According to r2SCAN, a (1 0 0) slab of PtNiGe₂ (Pmn2₁, orthorhombic) (7.2 Å film) has a D(E) averaged from about 0.4 eV below to about 0.4 eV above EF of 0.492 states/eV per atom.